Computed values

crystal; symmetry; case; method; remark; result
Hf₂ZrNi; P4/mmm, no. 123; Au substitutional on Ni, 1 in 8; AM05; doubtful: it includes the strain energy of another functional's geometry; substitutional energy 0.0 eV
YScSb₂; Pmmn, no. 59; (1 0 0) face, 8.4 Å film; r2SCAN+rVV10; -; workfunction 4.1 eV
Zr3TiV6Ir2; R3m; -; PBEsol; -; volume 16 Å³/atom
Ga₃AlN₃As; Cm, no. 8; -; r²SCAN; -; density of states within about 0.4 eV of the Fermi energy 0.053 states/eV per atom